fragmentation of surface-bound Mo(NH$_2$)(HF)F$_5$ into surface-bound Mo(NH$_2$)F$_5$ and HF on the (001) face of beta-Mo$_2$N terminated by molybdenum and nitrogen
functional: rev-vdW-DF2
stretched Mo-F bond length in the TS geometry (bond breaking): 2.92 Å
magnitude of the imaginary frequency at the transition state in the rigid-slab approximation: 52 cm-1
transition-state net Bader charge of the adsorbate: -1.42 e
ΔE$_{ZPE}$‡ for the forward reaction: -0.01 eV

the reaction MoF5* + B* → MoF4* + BF* on Mo(110)
functional: rev-vdW-DF2
remark: a lower path, on which other bonds change too, may exist
stretched Mo-F bond length in the TS geometry (bond breaking): 2.27 Å
fluorine-boron distance in the activated complex (bond being formed): 1.80 Å
magnitude of the imaginary frequency at the transition state in the rigid-slab approximation: 381 cm-1
transition-state net Bader charge of the adsorbate: -1.87 e
ΔE$_{ZPE}$‡ for the forward reaction: -0.04 eV

reaction MoF5* + SiCl3* → MoF4* + SiCl3F* on Si-terminated hexagonal MoSi2(10-11)
functional: rev-vdW-DF2
remark: further bonds break past the saddle
stretched Mo-F bond length in the TS geometry (bond breaking): 2.06 Å
fluorine-silicon distance in the activated complex (bond being formed): 2.43 Å
magnitude of the imaginary frequency at the transition state in the rigid-slab approximation: 192 cm-1
transition-state net Bader charge of the adsorbate: -2.14 e
ΔE$_{ZPE}$‡ for the forward reaction: -0.04 eV